formula; system; theory; remark; result
amorphous SiO2 with 4.1 OH per nm²; "N atom (in a molecule with no bond to the surface; bonded to H and 2 Si; accepting an H bond from O, donating an H bond to O) of intact adsorbed SiMe3(NHSiMe3), coverage 0.69 per nm²"; r2SCAN+rVV10; "one small patch, and a learned potential made the glass; the surface is metastable, as it has a lower form"; "N–H bond length 1.02 Å; N–Si bond length 1.77 Å; acceptor···H separation in the H bond accepted from O–H 1.70 Å; donated H-bond length (H···O) 2.21 Å; vertical position with respect to the top non-H surface atom prior to adsorption 0.9 Å"
NH2/NH-terminated β-Si3N4(0001) with 6.0 NH2 nm⁻² and 6.0 NH nm⁻²; "surface N atom (bonded to 2 H and Si, and to Ti of the adsorbate; level with the adsorbate-free surface's top heavy atom) beside intact adsorbed TiF4, coverage 0.67 per nm²"; r2SCAN+rVV10; -; "N–H bond length 1.02 Å; N–Si bond length 1.80 Å; d(N–Ti_ads) 2.13 Å"